r²SCAN predicts that zinc replacing palladium (site 4 of 4) in intermetallic Nb2Pd9In (P4/mmm, no. 123) (1 in 18) has a substitution energy of 0.84 eV.